Calculated properties

diamond cubic silicon, Pt_Si-F_i, charge 0, spin 1/2, about Cs symmetry, nucleus: Si with 4 Si at 2.34 to 2.37 Å, 4.02 Å from the atom with the most spin, mean of 2 alike by DFT-HSE06 (remark: sensitive to the k-mesh; the isotropic part lacks core polarization) → isotropic ²⁹Si hyperfine coupling a -15.7 MHz, axial ²⁹Si hyperfine coupling b (A∥ = a + 2b) -3.10 MHz
beta-silicon nitride (#176), Cr_Si defect, charge +1, spin 1/2, about Cs symmetry, nucleus: Si with 4 N at 1.72 to 1.77 Å, 3.06 Å from the atom with the most spin by r2SCAN on HSE06 geometries (remark: the isotropic part lacks core polarization) → isotropic ²⁹Si hyperfine coupling a -12.7 MHz, axial ²⁹Si hyperfine coupling b (A∥ = a + 2b) -1.40 MHz
3C-silicon carbide (#216), O_C-Va_Si, 3C polytype, charge +1, spin 3/2, about C3v symmetry, nucleus: Si with 4 C at 1.85 to 1.89 Å, 1.85 Å from the atom with the most spin, mean of 3 alike by r2SCAN on HSE06 geometries (remark: a state with opposed spins is lower; not HSE06's ground state; the isotropic part lacks core polarization) → isotropic ²⁹Si hyperfine coupling a 11.2 MHz, axial ²⁹Si hyperfine coupling b (A∥ = a + 2b) 0.11 MHz
low quartz (silicon dioxide), B_i defect, charge +2, spin 1/2, about C1 symmetry, nucleus: Si with 4 O at 1.58 to 1.77 Å, 2.86 Å from the atom with the most spin by r2SCAN on HSE06 geometries (remark: this charge is never the stable one; the isotropic part lacks core polarization) → isotropic ²⁹Si hyperfine coupling a -48.7 MHz, axial ²⁹Si hyperfine coupling b (A∥ = a + 2b) -2.71 MHz
Si2N2O (Cmc21), vacancy of O next to interstitial H, charge -2, spin 1/2, about C1 symmetry, nucleus: Si with 1 O at 1.64 Å and 3 N at 1.70 to 1.74 Å, 4.66 Å from the atom with the most spin by r2SCAN on HSE06 geometries (remark: the isotropic part lacks core polarization) → isotropic ²⁹Si hyperfine coupling a -29.1 MHz, axial ²⁹Si hyperfine coupling b (A∥ = a + 2b) -1.95 MHz